Simulation summary

PbOs (space group P213, no. 198) by r2SCAN => shear modulus (Hill average) 44.56 GPa, Young's modulus (Hill average) 121.2 GPa, elastic constant C11 186.6 GPa, elastic constant C12 123.2 GPa, elastic constant C44 56.01 GPa, Poisson's ratio (Hill average) 0.360
LaYO3 (space group P3m1) by PBE => shear modulus (Hill average) 30.77 GPa, Young's modulus (Hill average) 85.07 GPa, elastic constant C11 206.1 GPa, elastic constant C12 131.1 GPa, elastic constant C13 78.97 GPa